r2SCAN predicts that an O vacancy with added N near the interface of amorphous HfO2 on amorphous In3GaZn2O8 (0.0 Å into the amorphous HfO2 from interface 2) (remark: one site in one model; the glass itself may hold the carrier; includes a wider rearrangement of the stack; the same calculation in HSE06 missed its lab check) has a thermodynamic transition level ε(+4/+3) relative to the valence band maximum of amorphous In3GaZn2O8 of 0.47 eV and a thermodynamic transition level ε(+4/+2) relative to the valence band maximum of amorphous In3GaZn2O8 of 0.45 eV.